Calculated properties

P at the symmetric Σ9 (114)[1-10] tilt GB in W (bcc), interstitial, 2.35 solute atoms per nm² by r2SCAN -> shortest P-W distance 2.38 Å, Bader charge of the P solute -1.11 e, expansion normal to the boundary, relative to the clean one 0.22 Å